DFT results

r2SCAN gives N on O's site next to a vacancy of O in monoclinic HfO2 (space group P21/c) (on the O site with 4 Hf neighbours at a mean 2.20 Å and the O site with 3 Hf neighbours at a mean 2.08 Å, net spin 1 μB at charge 0 and 0 μB at charge -1, in a metastable form at charge -1) (remark: the host also self-traps holes; such values missed their lab check) a 0 K emission peak width (FWHM) for capture of a VBM hole by the -1 charge state of 0.47 eV.

r2SCAN predicts that a F–S defect pair (F_i–S_Si) in diamond cubic elemental silicon (space group Fd-3m, cubic) (net spin 0 μB at charge +1 and 1 μB at charge 0) (remark: it has rearranged away from the named sites; depends on the cell's size; such values missed their lab check) has a 0 K emission peak width (FWHM) for capture of a VBM hole by the 0 charge state of 0.05 eV.